Simulation summary

HSE06+D3(BJ) gives 3R-WS2 [R3m] (-2.4% biaxial strain in the (0001) plane) a calculated direct gap Eg,dir of 2.788 eV. In experiments on unstrained WS2 (3R, R3m), the smallest direct gap is 2.06 eV (77 K, A exciton transition energy, exciton binding not added). PBEsol gives hexagonal TiZr5N6 [P-6m2] a V/N of 11 Å³/atom. HSE06+D3 predicts that gamma-H4NBr [P4/nmm] (+1.5% uniaxial strain along [100], other dimensions held) has a calculated direct gap Eg,dir of 5.594 eV, a strain energy Es of 0.062 meV atom⁻¹ and a uniaxial stress (tension positive) of 0.411 GPa. PBEsol+SOC predicts that hexagonal PdCeAs [P63/mmc] has a net magnetization of 0.3 μB/atom. LC-ωPBE gives orthorhombic PbTe2 [Pnnm] a calculated direct gap Eg,dir of 4.919 eV. PET-OMAD-S (machine-learned potential) gives tetragonal Cu3Ag5 [P4/mmm] a V/N of 15 Å³/atom. HSE06 predicts that InAl2GaBAs5 [Cm] has a calculated bandgap of 1.3 eV. PBEsol predicts that cubic PdNiCa2 [Fm-3m] has a frequency of the lowest Γ-point optical mode (negative values denote imaginary frequencies) of 80.65 cm⁻¹. PET-MAD-S 1.6 (machine-learned potential) gives Rb2ZnGeSe4 [I-42m] (-1% biaxial strain in the (100) plane) a V/N of 28 Å³/atom. HSE06 gives hexagonal zinc monoxide (ZnO) [P63mc] a calculated bandgap of 2.4 eV. When ZnO (hexagonal) is measured, the band gap is 3.2 eV (300 K, direct). HSE06 gives Si4GeSn3 [P2] (remark: doubtful) a calculated direct gap Eg,dir of 0.277 eV. PET-OMAD-S (machine-learned potential) predicts that Cd3ZnO4 [Pm] (+5.4% shear strain between [001] and [010]) has a frequency of the lowest Γ-point optical mode (negative values denote imaginary frequencies) of 47.21 cm⁻¹. PBEsol predicts that orthorhombic GaAlZn4Sr2Ge2 [Amm2] (remark: doubtful: it relaxed to a cell whose proportions differ from the given one's by over 8%) has a V/N of 20 Å³/atom. LDA gives MgY3C [Pm-3m] a DOS near EF (about ±0.2 eV) of 1.410 states/eV per atom. HSE06 gives ZnSnAs2 [R3m] a DOS near EF (about ±0.2 eV) of 0.014 states/eV per atom. MACE-MPA-0 (machine-learned potential) predicts that Ag2In2TeSe3 [C2] has a frequency of the lowest Γ-point optical mode (negative values denote imaginary frequencies) of 27.87 cm⁻¹. rVV10 predicts that rhombohedral VWTe4 [R3m] has a maximum local spin moment of 1.013 Bohr magnetons. PBEsol on HSE06 bands + SOC gives tetragonal SnSi2 [I-4m2] (remark: doubtful) an electron mobility averaged over all directions at room temperature of 546.0 cm²/Vs, a basal-plane electron mobility at room temperature of 790.5 cm²/Vs, a c-axis electron mobility μn (300 K) of 57.09 cm²/Vs, an average electron mobility μe parallel to the strain plane at room temperature of 790.5 cm²/Vs, an out-of-plane component of the electron mobility μn under in-plane strain (300 K) of 57.09 cm²/Vs and an out-of-plane (c-axis) hole mobility at room temperature of 3456 cm²/Vs. GAM predicts that tetragonal AlMnCo2 [P4/mmm] (remark: doubtful; without LO-TO splitting) has a highest-frequency Γ mode without LO–TO splitting of 366 cm⁻¹. PBEsol predicts that tetragonal GaRh2BaAs [I4mm] (+1% biaxial strain in the (100) plane) (remark: without LO-TO splitting) has a highest-frequency Γ mode without LO–TO splitting of 266 cm⁻¹. r2SCAN gives rhombohedral LuSbO3 [R3m] an electron effective mass of 0.65 m₀. AM05 gives CaB2C2 [Pnnm] an E_form of -0.2 eV atom⁻¹. r2SCAN gives Au2Sn3In [P-6m2] a DOS near EF (about ±0.2 eV) of 0.480 states/eV per atom, an intraband plasma frequency ωp (isotropic average) of 7.887 eV, an in-plane Drude plasma frequency of 7.524 eV, a ħω_p,c of 8.568 eV, an orientation-averaged ρλ product of 8.743 10⁻¹⁶ Ω m² and a ρλ figure of merit for basal-plane transport of 9.739 10⁻¹⁶ Ω m². HSE06 predicts that tetragonal KCsS [P42/mmc] (on the lattice of CsRbS) has an avg. NN distance rNN of 3.463 Å and a mean distance d_avg of the 4 nearest atoms from the K site of 3.463 Å.